Calculated properties

| formula | space group | functional | ΔH$_{f}$ [eV/atom] |
|---|---|---|---|
| KNa$_{2}$PO$_{4}$ | No. 33 | r2SCAN meta-GGA | -2.4 |
| BaTaNbSe$_{4}$ | No. 57 | HSE06 hybrid DFT | -1.4 |
| Co$_{2}$SiP$_{4}$ | No. 227 | r2SCAN meta-GGA | -0.2 |
| FePdP | P4/nmm | r2SCAN meta-GGA | -0.4 |
| ordered Sr$_{2}$AlTa$_{0.5}$Nb$_{0.5}$O$_{6}$ | No. 123 | HSE06 hybrid DFT | -3.1 |
| CdInGeAsSeCl$_{2}$ | No. 156 | r2SCAN meta-GGA | -0.8 |
| Mn$_{3}$As$_{2}$ | No. 72 | r2SCAN meta-GGA | -0.4 |
| NaSrMg | No. 156 | r2SCAN meta-GGA | 0.0 |